First-principles data

Tl2TiO3 (Pnma) / HSE06 / electronic permittivity 4.88 / refractive index 2.21 / birefringence 0.090 / reflectance below the gap 0.142 / electronic polarisability 15.6 Å³ per formula unit
57R-SiC / r²SCAN / electronic permittivity 6.61 / ionic permittivity 3.32 / refractive index 2.57 / birefringence 0.037 / reflectance below the gap 0.193 / electronic polarisability 3.21 Å³ per formula unit [measured: SiC (3C, F-43m): electronic permittivity = 6.38 (298 K); SiC (phase not stated): size of the birefringence = 0.043 (visible); SiC (α, P63mc): refractive index = 2.68]
Sc2(CO3)3 (I213) / HSE06 / electronic permittivity 2.84 / refractive index 1.68 / birefringence 0.000 / reflectance below the gap 0.065 / electronic polarisability 15.5 Å³ per formula unit
Ag2NiScF7 (Imm2) / r2SCAN+U and HSE06 / electronic permittivity 2.47 / ionic permittivity 8.39 / refractive index 1.57 / birefringence 0.020 / reflectance below the gap 0.049 / electronic polarisability 11.9 Å³ per formula unit